| formula | system | method | remark | initial-state Ga 1s core-level binding energy shift relative to the Ga average in the defect-free film [eV] | initial-state gallium 1s core-electron binding energy minus that of the same atom without the defect [eV] |
|---|---|---|---|---|---|
| amorphous In-Ga oxide (In:Ga = 1:5) | Ga atom (neighbours O at 1.93, 1.94, 1.98 and 1.99 Å; H at 1.58 Å; nearest metal Ga at 2.85 Å; 1.58 Å from the defect) at interstitial H (charge -1; as H on metal; nearest metals Ga at 1.6 Å, Ga at 2.1 Å, In at 2.9 Å, Ga at 3.0 Å and Ga at 3.0 Å) | r²SCAN | not checked against measurements; a learned potential made the glass; usually not the lowest form at this charge; without the cell's charged background, about 0.2 eV higher per unit of positive charge; with the core hole its sign may differ | -0.41 | -0.21 |
| amorphous GaZnO_x (Ga/Zn = 5/1) | Ga atom (bonded to 4 O and 1 H; to 5 O without the defect; 1.77 Å from the defect) at an O vacancy holding one H (charge +1; as H on metal; the missing O was bonded to 3 Ga; nearest metals Ga at 1.9 Å, Ga at 2.0 Å, Ga at 2.3 Å, Ga at 3.4 Å and Ga at 3.4 Å) | r²SCAN | not checked against measurements; a learned potential made the glass; without the cell's charged background, about 0.2 eV higher per unit of positive charge; with the core hole its sign may differ | 0.17 | 0.44 |